Relaxed structures from a DFT study of a neutral As atom on Sb's site in clean AlSb(110)

They can include metastable forms and reference structures, such as a clean host or a free molecule. Learned potentials proposed many of the starting structures, and made any amorphous part.

A slab (Al54AsH12Sb53), relaxed in r2SCAN+rVV10 with the first 24 atoms held:
120
Lattice="13.0637 0 0 0 12.3166 0 0 0 32.5" pbc="T T F"
H 2.177 3.626 6
H 6.532 3.626 6
H 10.886 3.626 6
H 2.177 9.784 6
H 6.532 9.784 6
H 10.886 9.784 6
H 0 0.912 6.114
H 4.355 0.912 6.114
H 8.709 0.912 6.114
H 0 7.071 6.114
H 4.355 7.071 6.114
H 8.709 7.071 6.114
Al 0 0 7.404
Al 4.355 0 7.404
Al 8.709 0 7.404
Sb 2.177 4.619 7.404
Sb 6.532 4.619 7.404
Sb 10.886 4.619 7.404
Al 0 6.158 7.404
Al 4.355 6.158 7.404
Al 8.709 6.158 7.404
Sb 2.177 10.777 7.404
Sb 6.532 10.777 7.404
Sb 10.886 10.777 7.404
Al 2.177 2.993 9.536
Al 6.532 2.993 9.537
Al 10.886 2.993 9.537
Al 2.177 9.152 9.537
Al 6.532 9.152 9.537
Al 10.886 9.152 9.537
Sb 0 1.457 9.615
Sb 4.355 1.457 9.615
Sb 8.709 1.457 9.615
Sb 0 7.616 9.614
Sb 4.355 7.616 9.614
Sb 8.709 7.615 9.615
Sb 2.177 4.529 11.728
Sb 6.532 4.529 11.73
Sb 10.886 4.529 11.73
Sb 2.177 10.688 11.73
Sb 6.532 10.687 11.731
Sb 10.886 10.687 11.732
Al 0 6.067 11.771
Al 4.355 6.068 11.771
Al 8.709 6.068 11.772
Al 0 12.226 11.772
Al 4.355 12.226 11.772
Al 8.709 12.226 11.773
Sb -0.001 1.454 13.937
Sb 4.355 1.454 13.937
Sb 8.709 1.454 13.938
Al 2.177 2.993 13.914
Al 6.533 2.994 13.918
Al 10.886 2.994 13.919
Sb 0 7.612 13.936
Sb 4.355 7.612 13.937
Sb 8.709 7.612 13.938
Al 2.177 9.151 13.917
Al 6.532 9.151 13.919
Al 10.886 9.151 13.919
Sb 2.177 4.529 16.098
Sb 6.534 4.529 16.106
Sb 10.884 4.529 16.106
Al -0.001 6.067 16.105
Al 4.356 6.067 16.105
Al 8.709 6.072 16.11
Sb 2.178 10.688 16.102
Sb 6.533 10.686 16.106
Sb 10.885 10.686 16.107
Al -0.001 12.225 16.105
Al 4.356 12.225 16.105
Al 8.709 12.227 16.107
Sb 4.357 1.456 18.271
Sb 8.709 1.45 18.279
Sb 13.061 1.456 18.271
Al 2.177 2.993 18.282
Al 6.534 2.996 18.295
Al 10.884 2.997 18.295
Sb -0.001 7.618 18.269
Sb 4.356 7.617 18.269
Sb 8.709 7.619 18.279
Al 2.177 9.156 18.291
Al 6.531 9.16 18.301
Al 10.887 9.16 18.301
Al 0.003 6.075 20.434
Al 4.351 6.075 20.434
Al 8.709 6.071 20.444
Al 0.003 12.239 20.444
Al 4.351 12.239 20.444
Al 8.709 12.223 20.449
Sb 2.177 4.517 20.469
Sb 6.53 4.52 20.489
Sb 10.889 4.52 20.489
Sb 2.177 10.684 20.482
Sb 6.525 10.675 20.504
Sb 10.893 10.675 20.504
Sb 0.013 1.495 22.62
Sb 4.342 1.495 22.62
Sb 8.709 1.486 22.617
Sb 0.015 7.635 22.618
Sb 4.34 7.635 22.617
Sb 8.709 7.633 22.624
Al 6.527 3.031 22.734
Al 10.891 3.031 22.733
Al 2.177 3.073 22.741
Al 2.177 9.202 22.724
Al 6.527 9.179 22.75
Al 10.892 9.179 22.75
Al 0.107 5.547 24.227
Al 4.248 5.547 24.227
Al 8.71 5.596 24.305
Al 0.002 11.767 24.284
Al 4.353 11.767 24.284
Al 8.709 11.762 24.285
As 2.177 4.391 24.82
Sb 6.479 4.343 25.069
Sb 10.94 4.343 25.069
Sb 2.177 10.495 25.076
Sb 6.529 10.5 25.085
Sb 10.889 10.5 25.085

A slab (Al54AsH12Sb53), relaxed in r2SCAN+rVV10 with the first 24 atoms held:
120
Lattice="13.0637 0 0 0 12.3166 0 0 0 32.5" pbc="T T F"
H 2.177 3.626 6
H 6.532 3.626 6
H 10.886 3.626 6
H 2.177 9.784 6
H 6.532 9.784 6
H 10.886 9.784 6
H 0 0.912 6.114
H 4.355 0.912 6.114
H 8.709 0.912 6.114
H 0 7.071 6.114
H 4.355 7.071 6.114
H 8.709 7.071 6.114
Al 0 0 7.404
Al 4.355 0 7.404
Al 8.709 0 7.404
Sb 2.177 4.619 7.404
Sb 6.532 4.619 7.404
Sb 10.886 4.619 7.404
Al 0 6.158 7.404
Al 4.355 6.158 7.404
Al 8.709 6.158 7.404
Sb 2.177 10.777 7.404
Sb 6.532 10.777 7.404
Sb 10.886 10.777 7.404
Al 2.177 2.994 9.537
Al 6.532 2.994 9.537
Al 10.886 2.993 9.537
Al 2.178 9.151 9.535
Al 6.532 9.151 9.535
Al 10.886 9.152 9.537
Sb 0 1.457 9.616
Sb 4.355 1.457 9.614
Sb 8.709 1.457 9.616
Sb 0 7.615 9.614
Sb 4.355 7.614 9.617
Sb 8.71 7.615 9.614
Sb 2.177 4.53 11.73
Sb 6.533 4.53 11.73
Sb 10.887 4.528 11.731
Sb 2.177 10.686 11.728
Sb 6.532 10.686 11.728
Sb 10.886 10.688 11.73
Al 4.355 6.068 11.776
Al 8.711 6.068 11.771
Al 13.062 6.068 11.771
Al 0.001 12.226 11.774
Al 4.355 12.225 11.77
Al 8.709 12.226 11.774
Sb 0 1.454 13.941
Sb 4.355 1.455 13.934
Sb 8.709 1.454 13.94
Al 2.177 2.993 13.916
Al 6.532 2.993 13.916
Al 10.887 2.992 13.919
Sb 4.355 7.611 13.945
Sb 8.713 7.612 13.936
Sb 13.06 7.612 13.936
Al 2.176 9.149 13.913
Al 6.533 9.149 13.913
Al 10.887 9.157 13.92
Sb 2.176 4.529 16.101
Sb 6.534 4.529 16.102
Sb 10.886 4.516 16.112
Al 4.355 6.064 16.115
Al 8.714 6.065 16.103
Al 13.059 6.065 16.102
Sb 2.177 10.689 16.094
Sb 6.533 10.688 16.094
Sb 10.887 10.695 16.107
Al 0.004 12.232 16.114
Al 4.355 12.227 16.102
Al 8.705 12.232 16.114
Sb 0.018 1.454 18.291
Sb 4.355 1.459 18.268
Sb 8.691 1.454 18.291
Al 2.189 3.012 18.299
Al 6.52 3.013 18.299
Al 10.886 2.975 18.301
Sb 4.355 7.618 18.281
Sb 8.71 7.613 18.266
Sb 13.062 7.613 18.266
Al 2.177 9.156 18.279
Al 6.531 9.156 18.278
Al 10.886 9.157 18.292
Al 8.715 6.057 20.425
Al 13.058 6.057 20.425
Al 4.355 12.233 20.433
Sb 2.198 4.543 20.494
Sb 6.511 4.543 20.494
Sb 10.887 4.497 20.491
Al 4.355 6.15 20.502
Sb 2.197 10.655 20.484
Sb 6.512 10.655 20.484
Sb 10.887 10.693 20.48
Al 0.02 12.223 20.461
Al 8.69 12.223 20.461
As 4.355 7.645 22.515
Sb 0.017 1.48 22.639
Sb 4.355 1.483 22.616
Sb 8.692 1.48 22.639
Sb 0.018 7.648 22.574
Sb 8.691 7.648 22.574
Al 10.886 3.016 22.747
Al 2.188 3.054 22.737
Al 6.521 3.054 22.738
Al 2.295 9.082 22.674
Al 6.414 9.082 22.673
Al 10.886 9.195 22.709
Al 4.355 5.778 24.102
Al 8.718 5.621 24.248
Al 13.056 5.621 24.247
Al 0.017 11.702 24.247
Al 4.355 11.726 24.246
Al 8.692 11.702 24.247
Sb 2.238 4.468 25.016
Sb 6.471 4.468 25.017
Sb 2.204 10.406 25.008
Sb 6.505 10.406 25.008
Sb 10.887 4.354 25.073
Sb 10.886 10.474 25.064

A slab (Al54AsH12Sb53), relaxed in r2SCAN+rVV10 with the first 24 atoms held:
120
Lattice="13.0637 0 0 0 12.3166 0 0 0 32.5" pbc="T T F"
H 2.177 3.626 6
H 6.532 3.626 6
H 10.886 3.626 6
H 2.177 9.784 6
H 6.532 9.784 6
H 10.886 9.784 6
H 0 0.912 6.114
H 4.355 0.912 6.114
H 8.709 0.912 6.114
H 0 7.071 6.114
H 4.355 7.071 6.114
H 8.709 7.071 6.114
Al 0 0 7.404
Al 4.355 0 7.404
Al 8.709 0 7.404
Sb 2.177 4.619 7.404
Sb 6.532 4.619 7.404
Sb 10.886 4.619 7.404
Al 0 6.158 7.404
Al 4.355 6.158 7.404
Al 8.709 6.158 7.404
Sb 2.177 10.777 7.404
Sb 6.532 10.777 7.404
Sb 10.886 10.777 7.404
Al 2.177 2.996 9.543
Al 6.533 2.995 9.537
Al 10.885 2.995 9.537
Al 2.177 9.15 9.535
Al 6.531 9.151 9.536
Al 10.887 9.151 9.536
Sb 0 1.459 9.614
Sb 4.355 1.459 9.614
Sb 8.709 1.457 9.614
Sb 0 7.613 9.615
Sb 4.354 7.613 9.615
Sb 8.709 7.616 9.614
Sb 2.177 4.527 11.745
Sb 6.535 4.529 11.732
Sb 10.884 4.529 11.731
Sb 2.177 10.688 11.726
Sb 6.531 10.688 11.728
Sb 10.887 10.688 11.729
Al 0 6.065 11.772
Al 4.355 6.065 11.772
Al 8.709 6.073 11.774
Al 0.001 12.226 11.768
Al 4.354 12.226 11.768
Al 8.709 12.224 11.769
Sb 8.709 1.442 13.941
Sb 0 1.453 13.934
Sb 4.355 1.453 13.934
Al 2.177 2.99 13.938
Al 6.535 2.988 13.916
Al 10.883 2.988 13.916
Sb 0.001 7.614 13.932
Sb 4.354 7.614 13.933
Sb 8.709 7.623 13.938
Al 2.177 9.154 13.913
Al 6.527 9.159 13.92
Al 10.892 9.159 13.921
Sb 2.177 4.525 16.133
Sb 6.53 4.526 16.097
Sb 10.888 4.526 16.097
Al 0.004 6.065 16.095
Al 4.351 6.065 16.095
Al 8.709 6.062 16.094
Sb 2.177 10.689 16.1
Sb 6.514 10.686 16.115
Sb 10.905 10.686 16.115
Al 0.013 12.245 16.113
Al 4.341 12.245 16.113
Al 8.709 12.208 16.11
Sb 0.024 1.491 18.277
Sb 4.33 1.491 18.277
Sb 8.709 1.455 18.262
Al 6.532 2.994 18.288
Al 10.887 2.994 18.288
Sb 0.019 7.581 18.278
Sb 4.335 7.581 18.278
Sb 8.709 7.608 18.258
Al 2.177 9.147 18.281
Al 6.518 9.128 18.29
Al 10.9 9.128 18.291
Al 2.177 3.084 18.396
As 2.177 4.534 20.442
Al 0.119 5.983 20.415
Al 4.236 5.983 20.415
Al 8.709 6.071 20.424
Al 4.359 12.226 20.412
Al 8.709 12.223 20.422
Al 13.06 12.226 20.412
Sb 6.504 4.526 20.473
Sb 10.914 4.526 20.473
Sb 2.177 10.675 20.471
Sb 6.531 10.67 20.464
Sb 10.887 10.67 20.464
Sb 0.02 1.52 22.549
Sb 4.335 1.52 22.549
Al 2.177 3.122 22.536
Sb 8.709 1.484 22.591
Sb 0.023 7.612 22.561
Sb 4.332 7.612 22.561
Sb 8.709 7.637 22.597
Al 6.531 3.034 22.711
Al 10.887 3.034 22.711
Al 2.177 9.19 22.718
Al 6.514 9.169 22.692
Al 10.904 9.169 22.692
Al 8.709 11.743 24.234
Al 0.024 11.8 24.226
Al 4.331 11.8 24.226
Al 4.359 5.598 24.252
Al 8.709 5.598 24.267
Al 13.059 5.598 24.252
Sb 2.177 4.293 24.953
Sb 2.177 10.515 25.05
Sb 6.503 10.509 25.017
Sb 10.916 10.509 25.017
Sb 6.531 4.331 25.062
Sb 10.888 4.331 25.062

A slab (Al54AsH12Sb53), relaxed in r2SCAN+rVV10 with the first 24 atoms held:
120
Lattice="13.0637 0 0 0 12.3166 0 0 0 32.5" pbc="T T F"
H 2.177 3.626 6
H 6.532 3.626 6
H 10.886 3.626 6
H 2.177 9.784 6
H 6.532 9.784 6
H 10.886 9.784 6
H 0 0.912 6.114
H 4.355 0.912 6.114
H 8.709 0.912 6.114
H 0 7.071 6.114
H 4.355 7.071 6.114
H 8.709 7.071 6.114
Al 0 0 7.404
Al 4.355 0 7.404
Al 8.709 0 7.404
Sb 2.177 4.619 7.404
Sb 6.532 4.619 7.404
Sb 10.886 4.619 7.404
Al 0 6.158 7.404
Al 4.355 6.158 7.404
Al 8.709 6.158 7.404
Sb 2.177 10.777 7.404
Sb 6.532 10.777 7.404
Sb 10.886 10.777 7.404
Al 2.178 2.994 9.536
Al 6.531 2.994 9.536
Al 10.886 2.992 9.535
Al 2.178 9.149 9.535
Al 6.531 9.149 9.535
Al 10.886 9.156 9.539
Sb 0.001 1.458 9.614
Sb 4.355 1.458 9.612
Sb 8.708 1.458 9.613
Sb 4.355 7.61 9.625
Sb 8.711 7.615 9.615
Sb 13.062 7.615 9.615
Sb 2.177 4.529 11.728
Sb 6.532 4.529 11.729
Sb 10.886 4.517 11.734
Sb 2.178 10.688 11.725
Sb 6.531 10.688 11.725
Sb 10.886 10.698 11.73
Al 4.355 6.065 11.791
Al 8.712 6.063 11.769
Al 13.061 6.063 11.769
Al 0.006 12.232 11.774
Al 4.355 12.227 11.766
Al 8.703 12.232 11.774
Sb 0.019 1.452 13.947
Sb 4.355 1.455 13.931
Sb 8.69 1.452 13.947
Al 2.191 3.011 13.926
Al 6.518 3.011 13.926
Al 10.887 2.973 13.92
Sb 0.001 7.611 13.929
Sb 8.708 7.611 13.929
Al 2.181 9.149 13.907
Al 6.528 9.149 13.907
Al 10.886 9.147 13.906
Sb 4.355 7.609 13.966
Sb 10.886 4.524 16.091
Sb 2.202 4.563 16.11
Sb 6.507 4.563 16.11
Al 0 6.063 16.095
Al 8.71 6.064 16.096
Sb 2.198 10.651 16.111
Sb 6.511 10.651 16.111
Sb 10.887 10.683 16.089
Al 0.016 12.2 16.103
Al 4.355 12.217 16.089
Al 8.693 12.2 16.103
Al 4.355 6.158 16.209
Sb 0.005 1.452 18.248
Sb 4.355 1.454 18.249
Sb 8.704 1.452 18.248
As 4.355 7.618 18.24
Al 2.178 2.997 18.27
Al 6.531 2.997 18.27
Al 10.886 2.985 18.272
Sb 0.027 7.619 18.251
Sb 8.682 7.62 18.251
Al 2.296 9.06 18.27
Al 6.413 9.06 18.269
Al 10.886 9.152 18.274
Al 4.355 6.162 20.268
Sb 2.204 4.557 20.432
Sb 6.506 4.557 20.432
Al -0.001 6.07 20.408
Al 8.711 6.07 20.408
Sb 2.198 10.639 20.437
Sb 6.511 10.639 20.437
Al 0.018 12.203 20.393
Al 4.355 12.219 20.409
Al 8.692 12.203 20.393
Sb 10.887 4.516 20.458
Sb 10.886 10.674 20.465
Sb 4.355 7.635 22.512
Sb 0.023 1.488 22.551
Sb 4.355 1.483 22.572
Sb 8.686 1.488 22.551
Sb -0.001 7.639 22.585
Sb 8.71 7.639 22.585
Al 10.887 3.013 22.688
Al 2.196 3.059 22.681
Al 6.513 3.059 22.681
Al 2.184 9.186 22.702
Al 6.526 9.186 22.702
Al 10.886 9.192 22.712
Al 4.355 5.603 24.203
Al 8.712 5.592 24.244
Al 13.061 5.592 24.243
Al 0.013 11.776 24.236
Al 4.355 11.764 24.246
Al 8.696 11.777 24.236
Sb 2.186 4.341 25.036
Sb 6.523 4.341 25.037
Sb 10.887 4.313 25.036
Sb 2.179 10.496 25.043
Sb 6.53 10.495 25.043
Sb 10.886 10.529 25.037

A slab (Al54AsH12Sb53), relaxed in r2SCAN+rVV10 with the first 24 atoms held:
120
Lattice="13.0637 0 0 0 12.3166 0 0 0 32.5" pbc="T T F"
H 2.177 3.626 6
H 6.532 3.626 6
H 10.886 3.626 6
H 2.177 9.784 6
H 6.532 9.784 6
H 10.886 9.784 6
H 0 0.912 6.114
H 4.355 0.912 6.114
H 8.709 0.912 6.114
H 0 7.071 6.114
H 4.355 7.071 6.114
H 8.709 7.071 6.114
Al 0 0 7.404
Al 4.355 0 7.404
Al 8.709 0 7.404
Sb 2.177 4.619 7.404
Sb 6.532 4.619 7.404
Sb 10.886 4.619 7.404
Al 0 6.158 7.404
Al 4.355 6.158 7.404
Al 8.709 6.158 7.404
Sb 2.177 10.777 7.404
Sb 6.532 10.777 7.404
Sb 10.886 10.777 7.404
Al 2.19 3.009 9.545
Al 6.519 3.009 9.545
Al 10.886 2.978 9.533
Al 2.183 9.148 9.529
Al 6.526 9.147 9.529
Al 10.886 9.145 9.529
Sb 0.016 1.454 9.621
Sb 4.355 1.457 9.612
Sb 8.693 1.454 9.621
Sb 0.002 7.615 9.61
Sb 4.355 7.608 9.633
Sb 8.707 7.615 9.61
Sb 10.886 4.523 11.716
Sb 2.202 4.561 11.736
Sb 6.507 4.561 11.736
Sb 2.198 10.652 11.739
Sb 6.511 10.652 11.739
Sb 10.886 10.685 11.715
Al 0 6.06 11.762
Al 8.71 6.06 11.762
Al 0.016 12.201 11.768
Al 4.355 12.217 11.759
Al 8.693 12.201 11.768
Al 4.355 6.154 11.868
Sb 0.006 1.449 13.913
Sb 8.704 1.449 13.913
Sb 4.355 1.452 13.917
Al 2.179 2.994 13.895
Al 6.531 2.994 13.895
Al 10.887 2.981 13.895
Sb 0.027 7.616 13.914
As 4.355 7.611 13.902
Sb 8.682 7.616 13.914
Al 2.296 9.055 13.894
Al 6.413 9.055 13.894
Al 10.887 9.147 13.895
Al 4.355 6.158 15.94
Sb 2.199 10.649 16.05
Sb 6.511 10.649 16.049
Sb 10.886 4.525 16.072
Sb 2.202 4.564 16.051
Sb 6.507 4.564 16.051
Al -0.001 6.064 16.07
Al 8.71 6.064 16.071
Sb 10.887 10.682 16.075
Al 0.017 12.198 16.058
Al 4.355 12.216 16.076
Al 8.693 12.198 16.058
Sb 0.019 1.455 18.212
Sb 4.355 1.458 18.232
Sb 8.69 1.455 18.212
Al 2.191 3.015 18.238
Al 6.518 3.015 18.238
Al 10.886 2.977 18.246
Sb 0.001 7.613 18.235
Sb 4.354 7.612 18.183
Sb 8.708 7.614 18.236
Al 2.181 9.153 18.258
Al 6.528 9.153 18.258
Al 10.886 9.151 18.263
Sb 2.177 4.517 20.444
Sb 6.532 4.518 20.444
Sb 10.887 4.505 20.443
Al 4.355 6.067 20.356
Al 8.713 6.066 20.395
Al 13.06 6.066 20.395
Sb 2.178 10.681 20.447
Sb 6.531 10.681 20.447
Sb 10.887 10.692 20.444
Al 0.007 12.24 20.389
Al 4.355 12.235 20.4
Al 8.702 12.24 20.389
Sb 4.355 7.641 22.53
Sb 0.003 1.485 22.569
Sb 4.355 1.483 22.576
Sb 8.706 1.484 22.569
Sb 8.713 7.643 22.564
Sb 13.06 7.644 22.564
Al 2.179 3.037 22.695
Al 6.53 3.037 22.696
Al 10.886 3.032 22.697
Al 2.178 9.19 22.688
Al 6.531 9.19 22.688
Al 10.886 9.202 22.689
Al 4.355 5.613 24.218
Al 8.712 5.609 24.238
Al 13.061 5.609 24.238
Al 0.002 11.76 24.238
Al 4.355 11.756 24.241
Al 8.707 11.76 24.238
Sb 10.887 4.34 25.04
Sb 2.181 4.35 25.034
Sb 6.529 4.35 25.035
Sb 2.178 10.487 25.036
Sb 6.532 10.487 25.036
Sb 10.886 10.498 25.038
